formula  case  method  remark  transition level above valence band (+3/+2) [eV]  transition level below conduction band (+3/+2) [eV]  transition level above valence band (+2/+1) [eV]  transition level below conduction band (+2/+1) [eV]  transition level above valence band (+1/-3) [eV]  transition level below conduction band (+1/-3) [eV]
cubic BN  vacant N site  HSE06 hybrid DFT  further charges may be stable  0.49  5.30  0.63  5.16  4.55  1.25